First-principles data

Task: estimate the optB88-vdW//rev-vdW-DF2 result for Rh(PF<sub>3</sub>)<sub>2</sub>(a) + AlH<sub>3</sub>Cl(a) → RhH(PF<sub>3</sub>)<sub>2</sub>(a) + AlH<sub>2</sub>Cl(a) on a Rh(111) surface (remark: this method puts whole depositions too far uphill; a bond is so stretched that an adsorbate may be little more than its pieces; a ligand is bound by another atom than usual).
Answer: reaction energy at infinite separation of the adsorbed species -0.13 eV

Task: estimate the rev-vdW-DF2 result for the reaction SiCl2N(CH3)2* → SiClN(CH3)2* + Cl* on Si-terminated Mo3Si(110) (remark: not checked against measurements).
Answer: reaction energy at infinite separation of the adsorbed species 0.06 eV

Q: What does r2SCAN+rVV10 give for the etch step *RuO + *Cl → RuOCl(g) (the Ru is an adatom, and takes Cl from the terrace) on Ru(0001) with 6.0 Cl/nm² on the terrace (surface area of 1.01 nm² per cell) (remark: not checked against measurements; other bonds change too; the product is barely a minimum)?
A: The energy of reaction to the adsorbed products, desorption energy not included is -0.04 eV.

Q: What does rev-vdW-DF2 give for the reaction CHC(CF3)O* → CC(CF3)O* + H* on Ir(111) (remark: not checked against measurements)?
A: The reaction energy at infinite separation of the adsorbed species is 0.11 eV.

Task: estimate the RPBE//rev-vdW-DF2 result for the reaction CH3NH* → CH3N* + H* on Al/Ir-terminated IrAl(110) (remark: not checked against measurements).
Answer: reaction energy at infinite separation of the adsorbed species -0.17 eV

Q: What does rev-vdW-DF2//r2SCAN+rVV10 give for the reaction O-H* + WCl5 → O-WCl4* + HCl at a full inhibitor layer of bis(dimethylamino)dimethylsilane (bound by SiMe2(NMe2)2 + H* → SiC4H12N* + C2H7N; 2.1 per nm²) on amorphous SiO2 with 4.1 OH per nm² (1.45 nm² cell) (remark: not checked against measurements; one patch of a glass that a learned potential made; the slab has a lower form)?
A: The adsorbed-product state energy with respect to the isolated reactants is 0.07 eV and the net reaction energy with reactants and products at infinite separation is 0.44 eV.

Q: What does rev-vdW-DF2 give for the reaction AlH(Cp)* → AlH* + (Cp)* on Al-terminated θ-CuAl2(001) (remark: this method puts whole depositions too far uphill)?
A: The reaction energy at infinite separation of the adsorbed species is -0.16 eV.

Task: estimate the r2SCAN+rVV10//rev-vdW-DF2 result for the elementary step WCl<sub>5</sub>* + Zn* → WCl<sub>4</sub>* + ZnCl* on W(110) (remark: this method puts whole depositions too far uphill).
Answer: reaction energy at infinite separation of the adsorbed species -0.37 eV

Task: estimate the r2SCAN+rVV10 result for the reaction MoO2Cl2 → MoO2Cl* + Cl* on m-ZrO<sub>2</sub>(-111) hydroxylated with 4.5 bridging OH nm⁻² (A = 1.33 nm² per cell) (remark: not checked against measurements; other bonds change too).
Answer: adsorbed-product state energy with respect to the isolated reactants -2.53 eV

Task: estimate the r2SCAN+rVV10//rev-vdW-DF2 result for the surface reaction Al(CH<sub>3</sub>)<sub>2</sub>Cl* + TiCl<sub>4</sub>* → Al(CH<sub>3</sub>)<sub>2</sub>Cl<sub>2</sub>* + TiCl<sub>3</sub>* on the Al-terminated γ-TiAl(110) surface (remark: this method puts whole depositions too far uphill; the energy of spin polarization is rev-vdW-DF2's; the slab's lower magnetic state isn't used).
Answer: reaction energy at infinite separation of the adsorbed species 0.67 eV

Task: estimate the optB88-vdW//rev-vdW-DF2 result for the reaction O2* → 2 O* on Si-terminated hexagonal MoSi2(10-11) (remark: not checked against measurements).
Answer: reaction energy at infinite separation of the adsorbed species -4.07 eV

Q: What does RPBE//rev-vdW-DF2 give for the surface step BH<sub>3</sub>* + F* → BH<sub>2</sub>* + HF* on an Mo(110) slab carrying 7.1 preadsorbed F atoms per nm² (in-plane cell area 1.12 nm²) (remark: not checked against measurements; the layer rearranges into a higher form than its reference, and a lower one may exist; an adsorbed state may be short-lived)?
A: The reaction energy at infinite separation of the adsorbed species is 1.01 eV.

Q: What does r2SCAN+rVV10//rev-vdW-DF2 give for the reaction SiH2N(CH3)2* → N(CH3)2* + SiH2* on Si/Ti-terminated C54-TiSi2(131) (axes a < b < c) (remark: not checked against measurements)?
A: The reaction energy at infinite separation of the adsorbed species is 0.09 eV.

Task: estimate the r2SCAN+rVV10 result for the reaction OH* + BuSH → SBu* + H2O (BuSH = butanethiol) on disordered RuO<sub>2</sub> layer on Ru(0001), with 3.8 OH per nm² (a model of ruthenium's native oxide) (A = 1.57 nm² per cell) (remark: not checked against measurements; one patch of a glass that a learned potential made; other bonds change too).
Answer: net reaction energy with reactants and products at infinite separation -1.05 eV and energy cost of desorbing the volatile by-product 1.09 eV

Q: What does optB88-vdW//r2SCAN+rVV10 give for the reaction Hf(NMe2)4 → Hf(NMe2)3* + NMe2* (Hf(NMe2)4 = tetrakis(dimethylamido)hafnium) at a full inhibitor layer of aniline (bound by aniline + OH* → C6H6N* + H2O; 4.2 per nm²), less one molecule per cell, on Cu<sub>2</sub>O(100) with 5.6 bridging OH per 100 Å² (model for the native oxide on copper) (A = 1.43 nm² per cell) (remark: not checked against measurements; a product has no bond to the surface, and might desorb; a surface atom is drawn up, over an unknown barrier)?
A: The adsorbed-product state energy with respect to the isolated reactants is -0.62 eV.

Task: estimate the optB88-vdW//r2SCAN+rVV10 result for the reaction O-[C6H11]* + MoO2Cl2 → O-MoO2Cl* + [C6H11]Cl at a full inhibitor layer of 3-hexyne (bound by hexyne + H* → C6H11*; 2.7 per nm²), less one molecule per cell, on a-MoO<sub>3</sub> surface (4.1 OH nm⁻²) representing the native oxide of molybdenum (A = 1.46 nm² per cell) (remark: not checked against measurements; one patch of a glass that a learned potential made).
Answer: adsorbed-product state energy with respect to the isolated reactants -0.36 eV and net reaction energy with reactants and products at infinite separation 0.32 eV

Q: What does optB88-vdW//r2SCAN+rVV10 give for the reaction O-H* + Hf(MeCp)2Me2 → O-Hf(MeCp)2Me* + CH4 (Hf(MeCp)2Me2 = dimethylbis(methylcyclopentadienyl)hafnium) at a full inhibitor layer of aniline (bound by aniline + OH* → C6H6N* + H2O; 4.2 per nm²), less one molecule per cell, on amorphous HfO<sub>2</sub> with 6.7 OH/nm² (A = 1.19 nm² per cell) (remark: not checked against measurements; a surface atom is drawn up, over an unknown barrier; one patch of a glass that a learned potential made)?
A: The adsorbed-product state energy with respect to the isolated reactants is -0.70 eV and the net reaction energy with reactants and products at infinite separation is -0.72 eV.

Q: What does optB88-vdW//r2SCAN+rVV10 give for the reaction Mo(CO)6 → MoC6O6(NH2)* (in which the surface's Si-N bond parts, with what it took from the surface in brackets) at a full inhibitor layer of methanesulfonic acid (bound by MeSO3H + NH2* → CH3SO3* + NH3; 3.4 per nm²) on non-crystalline Si<sub>3</sub>N<sub>4</sub> with 4.3 surface NH<sub>2</sub> and 4.3 surface NH per square nanometer (A = 1.16 nm² per cell) (remark: not checked against measurements; its edge-sharing tetrahedra may be unusually reactive; one patch of a glass that a learned potential made; the slab has a lower form)?
A: The adsorbed-product state energy with respect to the isolated reactants is 0.28 eV.

Task: estimate the RPBE//rev-vdW-DF2 result for the elementary step CH<sub>3</sub>Cl* → CH<sub>3</sub>* + Cl* on the Si-terminated (011) surface of IrSi (axes b < a < c) (remark: not checked against measurements).
Answer: reaction energy at infinite separation of the adsorbed species -2.02 eV

Q: What does r2SCAN+rVV10 give for the reaction GeH3* + H* → GeH2* + H2(g) (elimination from an adsorbed fragment; the group's H leaves with the other site's H) at two bonded surface atoms (Si-GeH3 and Si-H) on Si(110) surface with its remaining dangling bonds terminated by H (A = 1.25 nm² per surface cell) (remark: not checked against measurements)?
A: The reaction energy to separated products at the most favourable site found is 1.55 eV.

Q: What does rev-vdW-DF2 give for the reaction Mo(NH)* → Mo* + NH* on Mo/N-terminated β-Mo2N(001) (remark: this method puts whole depositions too far uphill; the program warned about an electronic state)?
A: The reaction energy at infinite separation of the adsorbed species is 0.08 eV.

Q: What does r2SCAN+rVV10//rev-vdW-DF2 give for the elementary step SiCl<sub>2</sub>I* → SiCl<sub>2</sub>* + I* on the Si-terminated (011) surface of PtSi (axes b < a < c) (remark: not checked against measurements)?
A: The reaction energy at infinite separation of the adsorbed species is -0.42 eV.

Task: estimate the rev-vdW-DF2 on r2SCAN+rVV10 geometries result for the reaction B-O + HF → B-F + H-O of one molecule with one B-O bond in borosilicate glass with four B to 15 Si (modelled as Si30B8O72) (mean over 3 typical bonds) (remark: the same calculation in r2SCAN+rVV10 missed its lab check on reaction energies; the glass is a bond-switching model; at some sites the attacked bond doesn't fully break).
Answer: Δ<sub>r</sub>E relative to the infinitely separated molecule and glass, negative if exoergic -0.25 eV

Q: What does RPBE//rev-vdW-DF2 give for AlH<sub>2</sub>(a) → AlH(a) + H(a) on RhAl(110)-Al/Rh (remark: this method puts whole depositions too far uphill)?
A: The reaction energy at infinite separation of the adsorbed species is -0.04 eV.